First-principles data

Task: estimate the PET-OMat-S (machine-learned potential) result for Ni3Ti2Si4 [No. 64].
Answer: lowest zone-center optical phonon frequency (negative if imaginary) 71.06 cm⁻¹

Q: What does PBEsol give for a Sc-on-Ag substitution (Sc_Ag) in InAgSe2 [No. 166] (1/7 substitution)?
A: The electronic density of states near the Fermi level (within about 0.4 eV) is 0.170 states/eV per atom.

Q: What does PBEsol+SOC give for a neutral vacancy on the Cr sublattice (V_Cr) in CrCoLa2O6 [No. 148] (40-atom simulation cell)?
A: The net magnetic moment of the simulation cell (spin only) is 6.021 μB, the largest local spin magnetic moment μ_spin is 2.087 μB and the maximum absolute site-resolved orbital moment m_orb is 0.028 μB.

Q: What does optB88-vdW give for a Mg-on-Ag substitution (Mg_Ag) in Ga5InAg [No. 123] (1/8 substitution) (remark: doubtful: it includes the strain energy of another functional's geometry)?
A: The substitution energy is -0.4 eV.

Task: estimate the r2SCAN result for the (100) surface plane of NiIr [No. 141] (thickness t = 7.3 Å).
Answer: E_surf 2.8 J/m2

Task: estimate the N12 result for ordered Zr0.5Ti0.5AsTe0.5Se0.5 [No. 44].
Answer: calculated band gap 0.0 eV

Q: What does PBEsol+D3 give for the (010) surface of LaAlO3 [C2/c] (9.8 Å film)?
A: The E_surf is 1.4 J/m2.

Q: What does HSE12 give for a neutral vacancy on the In sublattice (V_In) in InCaGe [No. 194] (36-atom simulation cell)?
A: The electronic density of states near the Fermi level (within about 0.4 eV) is 0.150 states/eV per atom.